Calculated properties

| Compound | Theory | Remark | Calculated Tauc gap [eV] | Refractive index (633 nm) |
|---|---|---|---|---|
| glassy germanium zinc oxide (Zn/(Ge+Zn) = 0.3) | r2SCAN with HSE06's shift | a learned potential made the glass | 3.75 | 1.783 |
| glassy HfAlON (25.5 at.% Hf, 15 at.% Al, 31.5 at.% O and 28 at.% N) | r2SCAN with HSE06's shift | a learned potential made the glass | 3.57 | 2.271 |